First-principles data

[EAM (force field)] Ti4WCo3 (P4/mmm): min. optical phonon freq. at Γ (imag. as negative) = 82.20 cm-1
[PET-OMat-S (machine-learned potential)] SrCa2Mg2Ga2 (R-3m, no. 166): min. optical phonon freq. at Γ (imag. as negative) = 69.09 cm-1
[PBEsol] Sr2Bi3 (Immm, no. 71): min. optical phonon freq. at Γ (imag. as negative) = 38.32 cm-1
[MACE-MPA-0 (machine-learned potential)] Ti4TaRu (C2/m, no. 12): min. optical phonon freq. at Γ (imag. as negative) = 96.03 cm-1
[PBEsol] Cr2ZrS4 (C2/m, no. 12): min. optical phonon freq. at Γ (imag. as negative) = 138.9 cm-1
[PBEsol] TlNiGaF6 (P312, no. 149): min. optical phonon freq. at Γ (imag. as negative) = 51.72 cm-1
[PBEsol] AcZnAsO (P4/nmm, no. 129): min. optical phonon freq. at Γ (imag. as negative) = 58.14 cm-1
[PBEsol] TaIrRh (P63/mmc): min. optical phonon freq. at Γ (imag. as negative) = 84.46 cm-1
[PBEsol] VMo11 (Immm): min. optical phonon freq. at Γ (imag. as negative) = 147.1 cm-1
[PET-OMat-S (machine-learned potential)] Nb4WGe3 (I4/mcm, no. 140): min. optical phonon freq. at Γ (imag. as negative) = 81.34 cm-1
[PBEsol] BaSn2Te3 (Pmc21, no. 26): min. optical phonon freq. at Γ (imag. as negative) = 29.07 cm-1
[PET-OMAD-S (machine-learned potential)] Ta3WMo2 (Cmmm, no. 65): min. optical phonon freq. at Γ (imag. as negative) = 127.8 cm-1
[PET-OMAD-S (machine-learned potential)] Hg2Zn2SeTe3 (P3m1, no. 156): min. optical phonon freq. at Γ (imag. as negative) = 17.81 cm-1
[PET-OMat-S (machine-learned potential)] RuRh2Co2Al5 (Cm, no. 8): min. optical phonon freq. at Γ (imag. as negative) = 159.3 cm-1
[PBEsol] Mg2La3In4 (C2/m, no. 12): min. optical phonon freq. at Γ (imag. as negative) = 34.78 cm-1
[PET-OMat-S (machine-learned potential)] Pt5Cu (Cmmm, no. 65): min. optical phonon freq. at Γ (imag. as negative) = 90.50 cm-1